According to transition-state theory on HSE06-D3(BJ)//r2SCAN+rVV10 (no better than guessing on published processes), the initial uptake of SiH2Cl2 with no inhibitor on (2×1)-reconstructed Ge(100) with each dimer atom capped by a single H compared with amorphous Al2O3 bearing 7.2 OH/nm² (precursor at 10 Pa) (remark: r2SCAN+rVV10 missed its lab check on sticking probabilities; first steps on ideal surfaces, not a film's selectivity; one patch of a glass that a learned potential made; the limits are for a further step that takes 1 s or no time; the slab has a lower form; this approach missed its lab check on selectivity; uptake on Al2O3 may be too high) has a lower limit of log10 of the uptake rate on H-terminated Ge over that on Al2O3 (400 °C) of -13.1, a lower limit of log10 of the uptake rate on H-terminated Ge over that on Al2O3 (500 °C) of -11.7, a lower limit of log10 of the uptake rate on H-terminated Ge over that on Al2O3 (600 °C) of -10.6, a upper limit of log10 of the uptake rate on H-terminated Ge over that on Al2O3 (400 °C) of -10.9, a upper limit of log10 of the uptake rate on H-terminated Ge over that on Al2O3 (500 °C) of -9.8 and a upper limit of log10 of the uptake rate on H-terminated Ge over that on Al2O3 (600 °C) of -8.9.